* delafossite CuFeO2 (R-3m): revTPSS calculated Eg (direct) 0.43 eV
* monoclinic InCl3 (C2/m): PET-OMat (a learned potential that was trained on PBE), at its own relaxed structure and not DFT's volume 31.3 Å³ per atom